r²SCAN predicts that CuIn2LiTe4 in I-4, No. 82 has a clamped-ion permittivity ε∞ computed with the r2SCAN functional of 8.72.
r²SCAN gives B7H36P7Si6 in R3m, No. 160 a clamped-ion permittivity ε∞ computed with the r2SCAN functional of 2.46.